First-principles data

SnSi3O8 (C2) / rigid-ion Morse (force field) / wavenumber of the lowest-lying optical phonon at the Brillouin zone centre (negative if imaginary) 87.31 cm^-1
ZrHf3O8 (C222) / SevenNet-l3i5+D3(BJ) (machine-learned potential) / wavenumber of the lowest-lying optical phonon at the Brillouin zone centre (negative if imaginary) 97.53 cm^-1
BN<sub>2</sub>Sc (P-6m2) / DFT-LDA / wavenumber of the lowest-lying optical phonon at the Brillouin zone centre (negative if imaginary) -466.0 cm^-1
AsO<sub>6</sub>PbSb (P312), under biaxial strain of -1% in the (0001) plane / DFT (PBE) / wavenumber of the lowest-lying optical phonon at the Brillouin zone centre (negative if imaginary) 75.84 cm^-1 / average electronic part of the relative permittivity 4.457 / directionally averaged long-wavelength refractive index 2.111 / double refraction (n<sub>e</sub> − n<sub>o</sub>) -0.019
HfN (P6<sub>3</sub>/mmc), pressure: 10 GPa / DFT (PBEsol) / wavenumber of the lowest-lying optical phonon at the Brillouin zone centre (negative if imaginary) 141.9 cm^-1
2H delafossite CuGaO<sub>2</sub>, under biaxial strain of -0.8% in the (0001) plane / AM05 / wavenumber of the lowest-lying optical phonon at the Brillouin zone centre (negative if imaginary) 41.91 cm^-1
GeSnO4 (Cmmm) / DFT (PBE) / wavenumber of the lowest-lying optical phonon at the Brillouin zone centre (negative if imaginary) 119.9 cm^-1
Mg<sub>2</sub>O<sub>6</sub>SiSn (R3), +3% equibiaxial strain in (0001), other strain components zero / DFT (PBE) / wavenumber of the lowest-lying optical phonon at the Brillouin zone centre (negative if imaginary) 171.6 cm^-1 / average electronic part of the relative permittivity 3.724 / directionally averaged long-wavelength refractive index 1.930 / double refraction (n<sub>e</sub> − n<sub>o</sub>) -0.136
ordered CdS<sub>0.5</sub>Se<sub>0.5</sub> (P-4m2), uniaxial [100] strain of +2%, laterally clamped / Stillinger-Weber (force field) / wavenumber of the lowest-lying optical phonon at the Brillouin zone centre (negative if imaginary) 115.9 cm^-1
SiTi (Fm-3m), under biaxial strain of -1.5% in the (001) plane / DFT-LDA / wavenumber of the lowest-lying optical phonon at the Brillouin zone centre (negative if imaginary) 411.7 cm^-1
hexagonal-diamond Ge (P63/mmc), +3.6% biaxial strain in the (10-10) plane / GFN1-xTB (tight binding) / wavenumber of the lowest-lying optical phonon at the Brillouin zone centre (negative if imaginary) 53.76 cm^-1
ε-InSe (P-6m2), under biaxial strain of -2.4% in the (0001) plane / PBE+D3(BJ) / wavenumber of the lowest-lying optical phonon at the Brillouin zone centre (negative if imaginary) 16.76 cm^-1
Al<sub>2</sub>GaSb<sub>4</sub>Sc (P4/mmm) / DFT (r2SCAN) / wavenumber of the lowest-lying optical phonon at the Brillouin zone centre (negative if imaginary) 21.98 cm^-1
Al<sub>3</sub>Nb (Cmmm) / DFT (r2SCAN) / wavenumber of the lowest-lying optical phonon at the Brillouin zone centre (negative if imaginary) 47.85 cm^-1
Na<sub>2</sub>NbO<sub>6</sub>Os (R-3) / MACE-MPA-0 (machine-learned potential) / wavenumber of the lowest-lying optical phonon at the Brillouin zone centre (negative if imaginary) 50.74 cm^-1
tetragonal O<sub>3</sub>PbTi (P4mm) / PET-OMAD-S (machine-learned potential) (remark: doubtful: it relaxed to a cell whose proportions differ from the given one's by over 8%) / wavenumber of the lowest-lying optical phonon at the Brillouin zone centre (negative if imaginary) 88.73 cm^-1
AlAsBN (R3m), under biaxial strain of -0.75% in the (0001) plane / DFT (PBEsol) / wavenumber of the lowest-lying optical phonon at the Brillouin zone centre (negative if imaginary) 151.5 cm^-1
1T-PtTe<sub>2</sub>, under biaxial strain of -1.5% in the (10-10) plane / DFT (PBE) / wavenumber of the lowest-lying optical phonon at the Brillouin zone centre (negative if imaginary) 97.75 cm^-1
Br<sub>2</sub>IRbSr (P4/mmm) / DFT (PBE) / wavenumber of the lowest-lying optical phonon at the Brillouin zone centre (negative if imaginary) -36.60 cm^-1
La<sub>2</sub>LuO<sub>6</sub>Sc (P4/mmm) / MACE-MPA-0 (machine-learned potential) / wavenumber of the lowest-lying optical phonon at the Brillouin zone centre (negative if imaginary) -186.9 cm^-1
L10 FePd (P4/mmm) / DFT (r2SCAN) / wavenumber of the lowest-lying optical phonon at the Brillouin zone centre (negative if imaginary) 166.9 cm^-1
FeMnNi<sub>4</sub>Pt<sub>2</sub> (C2/m) / MACE-MPA-0 (machine-learned potential) / wavenumber of the lowest-lying optical phonon at the Brillouin zone centre (negative if imaginary) 76.90 cm^-1
Ge<sub>3</sub>N<sub>8</sub>Si<sub>2</sub>Sn (Pm) / MACE-MPA-0+D3(BJ) (machine-learned potential) / wavenumber of the lowest-lying optical phonon at the Brillouin zone centre (negative if imaginary) 87.75 cm^-1
matlockite-type BaFI (P4/nmm) / DFT (r2SCAN) / wavenumber of the lowest-lying optical phonon at the Brillouin zone centre (negative if imaginary) 65.12 cm^-1 / average electronic part of the relative permittivity 3.468 / directionally averaged long-wavelength refractive index 1.862 / double refraction (n<sub>e</sub> − n<sub>o</sub>) -0.042